Calculated properties

GGA-PBE run on NiIrW2 (space group Pmmm) finished: density = 17.84 g/cm³, mean distance to the nearest neighbour = 2.665 Å, lattice constant a = 2.740 Å, lattice constant b = 3.899 Å, lattice constant c = 5.388 Å, mean distance from the Ir site to its 12 nearest neighbours = 2.740 Å
GGA-PBEsol run on Sn3S2Se (space group Immm) finished: density = 5.635 g/cm³, mean distance to the nearest neighbour = 2.876 Å, lattice constant a = 4.106 Å, lattice constant b = 5.820 Å, lattice constant c = 12.31 Å, mean distance from the Sn site to its 6 nearest neighbours = 2.906 Å
rev-vdW-DF2 run on WS2 (space group Pa-3) finished: density = 8.029 g/cm³, mean distance to the nearest neighbour = 2.421 Å, lattice constant a = 5.898 Å, shortest distance from W to another atom = 2.421 Å; vs experiment: WS2 (C7, P63/mmc): density = 7.5 g/cm³
GGA-PBE run on Pb4SSe2Te (space group Pm) finished: density = 6.334 g/cm³, mean distance to the nearest neighbour = 2.958 Å, lattice constant a = 6.290 Å, lattice constant b = 4.838 Å, lattice constant c = 9.876 Å, β of the conventional cell = 90.12 °
rev-vdW-DF2 run on Sn3SrO4 (space group Cm) finished: density = 5.907 g/cm³, mean distance to the nearest neighbour = 2.177 Å, lattice constant a = 5.118 Å, lattice constant b = 4.800 Å, lattice constant c = 11.63 Å, β of the conventional cell = 92.58 °
GGA-PBE run on HgPbSeTe (space group Pmm2) finished: density = 6.534 g/cm³, mean distance to the nearest neighbour = 2.847 Å, lattice constant a = 4.636 Å, lattice constant b = 4.910 Å, lattice constant c = 6.858 Å, mean distance from the Pb site to its 4 nearest neighbours = 3.069 Å
GGA-PBE run on W3Ta5 (space group Im-3m) finished: density = 17.48 g/cm³, mean distance to the nearest neighbour = 2.822 Å, lattice constant a = 6.516 Å, mean distance from the Ta site to its 8 nearest neighbours = 2.822 Å
LDA run on CaMg4O5 (space group Immm) finished: density = 3.643 g/cm³, mean distance to the nearest neighbour = 2.086 Å, lattice constant a = 3.008 Å, lattice constant b = 4.343 Å, lattice constant c = 15.16 Å, mean distance from the Ca site to its 6 nearest neighbours = 2.231 Å
GGA-PBEsol run on NbInO4 (space group Cmmm) finished: density = 6.131 g/cm³, mean distance to the nearest neighbour = 1.998 Å, lattice constant a = 6.750 Å, lattice constant b = 6.970 Å, lattice constant c = 3.128 Å, mean distance from the In site to its 6 nearest neighbours = 2.151 Å
GGA-PBE run on Ge3N4 (space group I-43d), ε_biax = -1.5% in the (110) plane finished: density = 5.726 g/cm³, mean distance to the nearest neighbour = 1.849 Å, shortest distance from Ge to its first shell of neighbours = 1.847 Å, longest distance from Ge to its first shell of neighbours = 1.861 Å, strain normal to the (110) plane = 0.838 %; vs experiment: unstrained Ge3N4 (rhombohedral, R-3): density = 5.25 g/cm³ (pycnometry)
GGA-PBE run on AlZnScC2 (space group P-4m2) finished: density = 3.936 g/cm³, mean distance to the nearest neighbour = 2.224 Å, lattice constant a = 3.694 Å, lattice constant c = 4.989 Å, mean distance from the Al site to its 6 nearest neighbours = 2.322 Å
GGA-PBEsol run on Sn2Os2Ho (space group I4/mmm) finished: density = 12.33 g/cm³, mean distance to the nearest neighbour = 2.746 Å, lattice constant a = 4.404 Å, lattice constant c = 10.87 Å, mean distance from the Os site to its 4 nearest neighbours = 2.582 Å
rev-vdW-DF2 run on MnBiO3 (space group Pm-3m) finished: density = 8.910 g/cm³, mean distance to the nearest neighbour = 2.097 Å, lattice constant a = 3.874 Å, shortest distance from Bi to another atom = 2.739 Å; vs experiment: MnBiO3 (perovskite): density = 8.43 g/cm³ (from unit-cell volume)
GGA-PBEsol run on Fe3N4 (space group Fd-3m) finished: density = 6.157 g/cm³, mean distance to the nearest neighbour = 1.803 Å, lattice constant a = 7.843 Å, mean distance from the N site to its 4 nearest neighbours = 1.885 Å
GGA-PBE run on ThCr2Si2-type Co2PrSi2 finished: density = 6.836 g/cm³, mean distance to the nearest neighbour = 2.444 Å, lattice constant a = 3.927 Å, lattice constant c = 9.924 Å, mean distance from the Co site to its 4 nearest neighbours = 2.288 Å
GGA-PBE run on Ti2SrBaO6 (space group P4/mmm) finished: density = 5.502 g/cm³, mean distance to the nearest neighbour = 2.140 Å, lattice constant a = 3.977 Å, lattice constant c = 7.951 Å, mean distance from the Ti site to its 6 nearest neighbours = 1.988 Å